First-principles data

CsCrVI6 (space group #149) by r2SCAN+U+rVV10 => n(Cs 5p) per atom summed over filled states 6.0, Cs 5p-band center vs. VBM (occupied states) -8.35 eV, n(Cr 3d) per atom summed over filled states 4.7, Cr 3d-band center vs. VBM (occupied states) -2.83 eV, n(V 3d) per atom summed over filled states 3.7, V 3d-band center vs. VBM (occupied states) -0.80 eV